DFT results

According to DFT (r2SCAN), W2ReC3 (P63/mmc) has a net magnetic moment μ of 0.00 μB/atom.
At the DFT (r2SCAN) level, MoTc4Si3 (C2/m) shows a net magnetic moment μ of 0.00 μB/atom.
According to HSEsol, MgCdTe2 (P-4m2) has a net magnetic moment μ of 0.00 μB/atom.
According to r²SCAN+rVV10, LiAlSiS4 (I-4, no. 82) has a net magnetic moment μ of 0.00 μB/atom.
According to r²SCAN+U, Cu8ZnCoTa6O24 (P1, no. 1) has a net magnetic moment μ of 0.00 μB/atom.
According to r²SCAN+U, W3Si2O12 (C2/c, no. 15) has a net magnetic moment μ of 0.00 μB/atom.
According to r²SCAN+rVV10, Zn2InOF5 (Pmn21, no. 31) has a net magnetic moment μ of 0.00 μB/atom.
At the DFT (r2SCAN) level, Ba2La2TiNb2O12 (R-3) shows a net magnetic moment μ of 0.00 μB/atom.
According to r²SCAN+U+rVV10, inverse spinel NiAl2O4 (Imma, no. 74) has a net magnetic moment μ of 0.00 μB/atom.
According to DFT (r2SCAN), DyGaO3 (R3m, no. 160) (remark: 4f moments left out) has a net magnetic moment μ of 0.00 μB/atom.
At the optB86b-vdW level, Ge4SeS7 (Cc) shows a net magnetic moment μ of 0.00 μB/atom.
At the r²SCAN+rVV10 level, CsFeAlH6 (P312) shows a net magnetic moment μ of 0.00 μB/atom.
According to DFT (r2SCAN), MgHgZnP2 (I41/acd, no. 142) has a net magnetic moment μ of 0.00 μB/atom.
According to r²SCAN+rVV10, ordered YBr0.25Cl0.75 (P3m1, no. 156) (remark: the magnetic order is undecided) has a net magnetic moment μ of 0.00 μB/atom.
According to DFT (r2SCAN), Be10O7N2 (P3m1) has a net magnetic moment μ of 0.00 μB/atom.
At the r²SCAN+rVV10 level, Mo3Sb2Te3 (C2/m) shows a net magnetic moment μ of 0.00 μB/atom.
At the DFT (r2SCAN) level, Sc2TaB6 (P6/mmm, no. 191) shows a net magnetic moment μ of 0.00 μB/atom.
According to hybrid DFT (HSE06), HfOS (P4/nmm, no. 129) has a net magnetic moment μ of 0.00 μB/atom.
According to r²SCAN+U, LuMoO3 (Pnma, no. 62) has a net magnetic moment μ of 0.00 μB/atom.
At the DFT (r2SCAN) level, La2TiTaO3N3 (Pc) shows a net magnetic moment μ of 0.00 μB/atom.
At the DFT (r2SCAN) level, Hf2Co3Ni (R-3m) shows a net magnetic moment μ of 0.54 μB/atom.
At the DFT (r2SCAN) level, Sr3GeN2 (P4/mbm, no. 127) shows a net magnetic moment μ of 0.00 μB/atom.
According to DFT (r2SCAN), InGa3Bi3As (R3m, no. 160) has a net magnetic moment μ of 0.00 μB/atom.
At the HSEsol level, GeTeO5 (C2/c, no. 15) shows a net magnetic moment μ of 0.00 μB/atom.
According to DFT (r2SCAN), Li2MgSc4Ge2Si6O24 (P-1, no. 2) has a net magnetic moment μ of 0.00 μB/atom.
According to r²SCAN+U, Nb2VO3 (P4/mmm, no. 123) has a net magnetic moment μ of 0.00 μB/atom.
According to DFT (r2SCAN), Hf3TiN4 (Pm-3m) has a net magnetic moment μ of 0.00 μB/atom.
At the r²SCAN+rVV10 level, Na4CdP2 (P21/m, no. 11) shows a net magnetic moment μ of 0.00 μB/atom.
According to DFT (r2SCAN), Sc8O7N (Fm-3m) has a net magnetic moment μ of 0.00 μB/atom.
According to r²SCAN+rVV10, BaPt2As (I41/amd, no. 141) has a net magnetic moment μ of 0.00 μB/atom.
At the r²SCAN+rVV10 level, Co2CrRh3S8 (R-3m, no. 166) (remark: the magnetic order is undecided) shows a net magnetic moment μ of 0.21 μB/atom.
At the r²SCAN+U level, ordered TlPbCuGe0.5Si0.5O4 (P-1, no. 2) shows a net magnetic moment μ of 0.00 μB/atom.